First-principles data

At the r²SCAN level, CuMoTiHf (No. 216) shows an average Hf Bader charge of 1.16 e, an average Ti Bader charge of 1.21 e, an average Mo Bader charge of -1.39 e and an average Cu Bader charge of -0.98 e.

According to r²SCAN, La3Rh2Ir (C2/m) has an unscreened plasma frequency of 3.00 eV, an rms Fermi velocity ⟨v_F²⟩^(1/2) of 5.01 ×10⁵ m/s, a ρ0λ product of 29.7 ×10⁻¹⁶ Ω m², a minimum plasma energy ħω_p of 2.89 eV, a maximum Drude plasma frequency of 3.08 eV and a ρλ product along the best axis of 28.1 ×10⁻¹⁶ Ω m².